First-principles data

gaseous MoCpF, name: (cyclopentadienyl)fluoromolybdenum by r2SCAN-D4//ωB97X-D3(BJ) (remark: not checked against measurements) → ionisation energy (vertical) 6.69 eV, IE_ad 6.55 eV, vertical electron affinity 0.37 eV, EA_ad 0.43 eV, vertical detachment energy of the anion 0.44 eV
gaseous AlF2I, name: difluoroiodoaluminium by PBE0-D3(BJ)//ωB97X-D3(BJ) → ionisation energy (vertical) 10.57 eV, IE_ad 10.17 eV
gaseous Al(O)Me, name: methyloxoaluminium by PBE0-D3(BJ)//ωB97X-D3(BJ) (remark: not checked against measurements) → ionisation energy (vertical) 9.38 eV, IE_ad 9.11 eV, vertical electron affinity 0.37 eV, EA_ad 0.92 eV, vertical detachment energy of the anion 1.56 eV
gaseous SbO2(OH), name: hydroxodioxoantimony by B2GP-PLYP-D3(BJ)//ωB97X-D3(BJ) (remark: not checked against measurements) → ionisation energy (vertical) 11.48 eV, IE_ad 10.96 eV, vertical electron affinity 1.57 eV, EA_ad 2.84 eV, vertical detachment energy of the anion 4.25 eV
gaseous TaCl3(NH2), name: amidotrichlorotantalum by B2GP-PLYP-D3(BJ)//ωB97X-D3(BJ) (remark: not checked against measurements) → ionisation energy (vertical) 6.98 eV, IE_ad 6.61 eV, vertical electron affinity 0.60 eV, EA_ad 1.32 eV, vertical detachment energy of the anion 2.14 eV
gaseous GeCl3(OMe), name: trichloro(methoxy)germane by PBE0-D3(BJ)//ωB97X-D3(BJ) (remark: not checked against measurements) → ionisation energy (vertical) 10.90 eV, IE_ad 10.10 eV, vertical electron affinity 0.24 eV, EA_ad 1.66 eV, vertical detachment energy of the anion 3.31 eV
gaseous SiF(OEt), name: ethoxofluorosilicon by PBE0-D3(BJ)//ωB97X-D3(BJ) (remark: not checked against measurements) → ionisation energy (vertical) 9.86 eV, IE_ad 9.19 eV
gaseous AlMe(OSiH3), name: methyl(siloxo)aluminium by r2SCAN-D4//ωB97X-D3(BJ) (remark: not checked against measurements) → ionisation energy (vertical) 7.56 eV, IE_ad 6.70 eV, vertical electron affinity 0.80 eV, EA_ad 1.09 eV, vertical detachment energy of the anion 1.46 eV
gaseous SiH2(OiPr), name: dihydrido(isopropoxo)silicon by CCSD(T)//ωB97X-D3(BJ) (remark: not checked against measurements) → ionisation energy (vertical) 7.80 eV, IE_ad 6.77 eV, vertical electron affinity 0.56 eV, EA_ad 1.32 eV, vertical detachment energy of the anion 2.02 eV
gaseous Mo(NtBu)Me2, name: (tert-butylimido)dimethylmolybdenum by r2SCAN-D4//ωB97X-D3(BJ) (remark: not checked against measurements) → ionisation energy (vertical) 7.49 eV, IE_ad 6.14 eV, vertical electron affinity 0.55 eV
gaseous NEt, name: ethylnitrene by B2GP-PLYP-D3(BJ)//ωB97X-D3(BJ) (remark: not checked against measurements) → ionisation energy (vertical) 10.65 eV, adiabatic ionisation energy to the rearranged cation 6.90 eV, vertical electron affinity 0.03 eV, vertical detachment energy of the anion 0.20 eV
gaseous SiMe2(NHtBu), name: (tert-butylamido)dimethylsilicon by PBE0-D3(BJ)//ωB97X-D3(BJ) (remark: not checked against measurements) → ionisation energy (vertical) 6.53 eV, IE_ad 5.44 eV, vertical electron affinity 0.13 eV, EA_ad 0.72 eV, vertical detachment energy of the anion 1.49 eV
gaseous RuH(CO)3, name: tricarbonylhydridoruthenium by ωB97M-V//ωB97X-D3(BJ) (remark: not checked against measurements) → ionisation energy (vertical) 8.87 eV, IE_ad 7.20 eV, vertical detachment energy of the anion 2.92 eV
gaseous PCl2(OtBu), name: (tert-butoxy)dichlorophosphine by B2GP-PLYP-D3(BJ)//ωB97X-D3(BJ) (remark: not checked against measurements) → ionisation energy (vertical) 9.64 eV, IE_ad 8.73 eV, EA_ad 0.95 eV, vertical detachment energy of the anion 3.16 eV
gaseous ZnCl, name: zinc monochloride by PBE0-D3(BJ)//ωB97X-D3(BJ) (remark: not checked against measurements) → ionisation energy (vertical) 9.07 eV, IE_ad 8.97 eV, vertical electron affinity 1.83 eV, EA_ad 2.06 eV, vertical detachment energy of the anion 2.45 eV
gaseous GeCl3(O2CH), name: trichloro(formato)germane by B2GP-PLYP-D3(BJ)//ωB97X-D3(BJ) (remark: not checked against measurements) → ionisation energy (vertical) 11.42 eV, IE_ad 10.58 eV, vertical electron affinity 0.33 eV, EA_ad 1.88 eV, vertical detachment energy of the anion 3.64 eV
gaseous Ru(CO)3(N2), name: tricarbonyl(dinitrogen)ruthenium by r2SCAN-D4//ωB97X-D3(BJ) (remark: not checked against measurements) → ionisation energy (vertical) 8.25 eV, IE_ad 7.62 eV, vertical electron affinity 1.36 eV, EA_ad 1.86 eV, vertical detachment energy of the anion 2.24 eV
gaseous GaMe2(OH), name: hydroxodimethylgallium by PBE0-D3(BJ)//ωB97X-D3(BJ) (remark: not checked against measurements) → ionisation energy (vertical) 9.76 eV, IE_ad 9.02 eV
gaseous Hf(NMe2)3(OiPr), name: tris(dimethylamido)(isopropoxo)hafnium by B2GP-PLYP-D3(BJ)//ωB97X-D3(BJ) (remark: not checked against measurements) → ionisation energy (vertical) 7.65 eV, IE_ad 6.92 eV
gaseous InMeBr, name: bromo(methyl)indium by ωB97M-V//ωB97X-D3(BJ) (remark: not checked against measurements) → ionisation energy (vertical) 7.83 eV, IE_ad 6.81 eV, vertical electron affinity 1.69 eV, EA_ad 2.17 eV, vertical detachment energy of the anion 2.44 eV
gaseous MoCp2F2, name: bis(cyclopentadienyl)difluoromolybdenum by B2GP-PLYP-D3(BJ)//ωB97X-D3(BJ) (remark: not checked against measurements) → ionisation energy (vertical) 6.60 eV, IE_ad 6.29 eV, adiabatic electron affinity EA_ad (anion undergoes rearrangement) 0.79 eV, vertical detachment energy of the rearranged anion 2.50 eV
gaseous Ga(OAc)2, name: bis(acetato)gallium by r2SCAN-D4//ωB97X-D3(BJ) (remark: not checked against measurements) → ionisation energy (vertical) 8.01 eV, IE_ad 6.53 eV, vertical electron affinity 1.16 eV, adiabatic electron affinity EA_ad (anion undergoes rearrangement) 2.15 eV, vertical detachment energy of the rearranged anion 3.52 eV
gaseous NSi2H6, name: disilylaminyl radical by ωB97M-V//ωB97X-D3(BJ) (remark: not checked against measurements) → ionisation energy (vertical) 9.82 eV, adiabatic ionisation energy to the rearranged cation 5.74 eV, vertical electron affinity 2.44 eV, vertical detachment energy of the anion 3.45 eV
gaseous W(NH2)3, name: triamidotungsten by r2SCAN-D4//ωB97X-D3(BJ) (remark: not checked against measurements) → ionisation energy (vertical) 7.28 eV, vertical electron affinity 0.27 eV, EA_ad 0.31 eV, vertical detachment energy of the anion 0.29 eV